Simulation summary

When ZnSnO3 (R-3) is measured, a = 5.284, c = 14.091 Å (ilmenite, powder X-ray diffraction).
Task: estimate the PBEsol result for ilmenite-type ZnSnO3 [R-3].
Answer: a 5.315 angstrom, c lattice constant 14.04 angstrom, density 6.731 g/cc, mean nearest-neighbour distance 2.033 angstrom and average bond length from Sn to its 6 closest atoms 2.089 angstrom